First-principles data

Task: estimate the r²SCAN+rVV10 result for a gain peak (mostly the C-H stretch of CH2 bonded to C and N) in the infrared difference spectrum (after less before, reacting groups only, field normal to the surface, 20 cm-1 line width) of the step Hf(NEtMe)4 → Hf(NEtMe)3* + NEtMe* on β-Si3N4(0001) with no adsorbed species (lateral cell size 1.5 nm²) (remark: such values missed their lab check in r2SCAN+rVV10; the product may have lower forms).
Answer: harmonic wavenumber 3018 cm^-1

Task: estimate the RPBE result for N on Se's site next to interstitial H in 2H-WSe2 in P63/mmc (2H polytype, at the measured lattice, charge 0, C3v symmetry, local vibrational mode: the highest of 5, mainly a stretch of N-H).
Answer: harmonic wavenumber 3425 cm^-1

Q: What does HSE06 at r²SCAN's lattice give for B at the Si position next to a Cu interstitial (B_Si–Cu_i) in alpha-quartz SiO2 in P3221 (charge 0, C1 symmetry, local vibrational mode: the highest of 4, mostly of atoms other than the defect's B, in a phonon gap) (remark: its lab check passed, but had no case like this)?
A: The harmonic wavenumber is 1041 cm^-1.

Task: estimate the r²SCAN+rVV10 result for the band of the twist of SiH2 bonded to C and Cl (one mode per cell) at the reacting site after the step SiH2Cl2(g) → SiH2Cl* + Cl* (at the two atoms of one dimer (bare Si and bare C)) on Si(001)-(2×1) surface terminated with hydrogen except at the reaction site (lateral cell size 2.4 nm²) (remark: the product may have lower forms).
Answer: harmonic wavenumber 770 cm^-1 and harmonic wavenumber after deuteration (H → D) 534 cm^-1

Q: What does PBEsol at r²SCAN's lattice give for N at the O position next to a H interstitial (N_O–H_i) in alpha-Al2O3 (charge 0, C1 symmetry, local vibrational mode: the 3rd highest of 3, a bend or wag of H across its bond to N)?
A: The harmonic wavenumber is 951 cm^-1.

Q: What does RPBE at r²SCAN's lattice give for C at the O position next to Sc at the Hf position (C_O–Sc_Hf) in monoclinic HfO2 (charge +3, at a 3-fold site of O, C1 symmetry, local vibrational mode: the 2nd highest of 3, an asymmetric O-C-O stretch) (remark: its lab check passed, but had no case like this)?
A: The harmonic wavenumber is 1017 cm^-1.

Task: estimate the rev-vdW-DF2 result for the band of the rock of CH3 bonded to N (mixed with the N-C stretch of CH2 bonded to C and N; the higher in wavenumber of 2 such; 3 modes per cell) at the reacting site after the step Ge-H* + Hf(NEtMe)4 → Ge-Hf(NEtMe)3* + HNEtMe on H–Ge(100)(2×1) with one Ge–H bond per dimer atom (lateral cell size 1.3 nm²) (remark: the product may have lower forms).
Answer: intensity-weighted mean harmonic frequency 1223 cm^-1

Q: What does HSE06 at r²SCAN's lattice give for a vacancy of Hf next to interstitial H in HfSiO4 in I41/amd (charge -1, C1 symmetry, local vibrational mode: the 3rd highest of 3 found about its light atoms, in a phonon gap) (remark: its lab check passed, but had no case like this; further local modes may be missing; may lie within the host's longitudinal optical band)?
A: The harmonic wavenumber is 730 cm^-1.

Q: What does ωB97X-D3(BJ) give for gaseous GeBrI⁺ (doublet, cation of: bromoiodogermylene)?
A: The harmonic normal-mode frequency no. 1 of 3 counted from the lowest is 82 cm^-1, the harmonic normal-mode frequency no. 2 of 3 counted from the lowest is 252 cm^-1 and the harmonic normal-mode frequency no. 3 of 3 counted from the lowest is 363 cm^-1.

Q: What does ωB97X-D3(BJ) give for gaseous PHCl⁺ (singlet, cation of: chlorohydridophosphorus)?
A: The harmonic normal-mode frequency no. 1 of 3 counted from the lowest is 691 cm^-1, the harmonic normal-mode frequency no. 2 of 3 counted from the lowest is 958 cm^-1 and the harmonic normal-mode frequency no. 3 of 3 counted from the lowest is 2416 cm^-1.

Task: estimate the RPBE at r²SCAN's lattice result for Li at the Ga position next to a Li interstitial (Li_Ga–Li_i) in wurtzite GaN in P63mc (charge -1, Cs symmetry, local vibrational mode: the 3rd highest of 9 found about its light atoms, mostly of atoms other than the defect's Li and Li, in a phonon gap) (remark: its lab check passed, but had no case like this; further local modes may be missing).
Answer: harmonic wavenumber 517 cm^-1

Task: estimate the r²SCAN+rVV10 result for the band of the N-H stretch of NH bonded to C and Ru (one mode per cell) at the reacting site after the step aniline → NHPh* + H* (aniline dissociates at a bond to H) on Ru(0001) with no preadsorbed species (lateral cell size 1.0 nm²) (remark: such values missed their lab check in r2SCAN+rVV10; the product may have lower forms).
Answer: harmonic wavenumber 3392 cm^-1, ν_anh (Morse estimate) 3221 cm^-1 and harmonic wavenumber after deuteration (H → D) 2480 cm^-1

Q: What does r²SCAN give for Si on Hf's site next to a vacancy of Zr in HfZrO4 in Pc (polar orthorhombic phase, Hf and Zr in alternate (001) planes, charge -4, C1 symmetry, local vibrational mode: the highest of 4, mainly a stretch of O-Si) (remark: its lab check passed, but had no case like this)?
A: The harmonic wavenumber is 1053 cm^-1, the harmonic vibrational frequency with silicon-30 substituted for the defect's silicon-28 atom is 1041 cm^-1 and the ¹⁸O-labelled mode wavenumber in the harmonic approximation (label replacing one ¹⁶O at 1.58 Å from the Si of the defect) is 1019 cm^-1.